Calculations on the gas-phase reaction Al(N(CH3)2)2Cp → Al(N(CH3)2)Cp + N(CH3)2 with a collision-limit estimate on ωB97M-V//PBE0-D3(BJ) with Lindemann falloff (remark: not checked against measurements) yield an upper bound on the rate constant as log10(k/s⁻¹), 300 °C, 100 Pa N$_{2}$ of -13.1. Calculations on the WCl$_{4}$(SH)⁻ + Cl dissociation channel of electron attachment to an isolated WCl$_{5}$(SH) molecule with r2SCAN-D4//ωB97X-D3(BJ) (remark: not checked against measurements) yield a minimum energy thermochemically required for the reaction at 0 K of -0.89 eV.